DFT results

* Sc₇InN₈ (space group R3̄m, No. 166): revPBE (remark: doubtful: the gap is so narrow that the bands may be inverted) hole mass (harmonic mean over directions) 0.399 m_e